According to DFT-HSE06, MnPdPtO6 (space group P312) has a net spin moment of 0.33 Bohr magnetons per atom.
According to DFT-PBEsol, Co2Ti3O8 (space group C2/m) has a net spin moment of 0.46 Bohr magnetons per atom.
According to DFT (LDA), Mn2Hg2S3Te (space group Pmmm) (remark: not the ground state) has a net spin moment of 1.21 Bohr magnetons per atom.
At the DFT-PBEsol level, VPSe (space group Immm) shows a net spin moment of 0.09 Bohr magnetons per atom.
At the AM05 level, Ba2CoOsO6 (space group Fm-3m) (remark: not the ground state) shows a net spin moment of 0.41 Bohr magnetons per atom.
At the DFT-PBEsol level, CoPtAl2 (space group P21) shows a net spin moment of 0.16 Bohr magnetons per atom.
According to DFT-PBEsol, IrCu2Ni (space group I4/mmm) has a net spin moment of 0.19 Bohr magnetons per atom.
At the DFT-HSE06 level, V2Pd3Au3 (space group Fmmm) shows a net spin moment of 0.69 Bohr magnetons per atom.
At the HSEsol level, Rb2VBr5 (space group I4mm) shows a net spin moment of 0.25 Bohr magnetons per atom.
According to DFT-HSE06, SnMn2SeS2 (space group C2/m) (remark: not the ground state) has a net spin moment of 1.09 Bohr magnetons per atom.
According to DFT-PBEsol, cubic Mn3Ga (space group Fm-3m) (+3% biaxial strain in the (111) plane, other dimensions held) has a net spin moment of 0.01 Bohr magnetons per atom. As measured, Mn3Ga (cubic D0_3, Fm-3m) has a saturation moment per atom of 0.133 μB (film, 300 K, on V-buffered MgO, possible atomic disorder).
According to DFT-r2SCAN, Mn3N2 (space group I4/mmm) has a net spin moment of 1.72 Bohr magnetons per atom.
According to DFT-r2SCAN, GaCoF6 (space group R-3) (at 10 GPa) has a net spin moment of 0.50 Bohr magnetons per atom.
According to DFT-r2SCAN, MnPt3Ni12 (space group P4/mmm) has a net spin moment of 0.90 Bohr magnetons per atom.
At the r2SCAN+rVV10 level, MnPdSeS3 (space group Cm) (-0.8% uniaxial strain along [010]) shows a net spin moment of 0.49 Bohr magnetons per atom.
According to r2SCAN+SOC, BaCaRuBO6 (space group F-43m) (remark: not the ground state) has a net spin moment of 0.30 Bohr magnetons per atom.
According to DFT-PBEsol, Na2LiFeH6 (space group P-3m1) (spins up-up-down) has a net spin moment of 0.03 Bohr magnetons per atom.
According to DFT-HSE06, Ag2MnSiSe4 (space group I-4) (on the lattice of Na2MnSiSe4) has a net spin moment of 0.00 Bohr magnetons per atom.
At the DFT-r2SCAN level, Mo2TiVSe8 (space group Pmm2) shows a net spin moment of 0.07 Bohr magnetons per atom.
According to DFT-PBEsol, AlCrRh4Ga2 (space group P4/mmm) has a net spin moment of 0.00 Bohr magnetons per atom.
According to MS-PBEl, VTe3 (space group P21/m) has a net spin moment of 0.21 Bohr magnetons per atom.
At the DFT (LDA) level, Co4Pt (space group I4/m) (spins 120° spiral) shows a net spin moment of 0.00 Bohr magnetons per atom.
According to DFT-PBEsol, NbCu7 (space group Fm-3m) (+1.6% biaxial strain in the (001) plane, other dimensions held) (remark: doubtful) has a net spin moment of 0.20 Bohr magnetons per atom.
At the DFT-r2SCAN level, TiTaCo3Ag (space group R3m) shows a net spin moment of 1.03 Bohr magnetons per atom.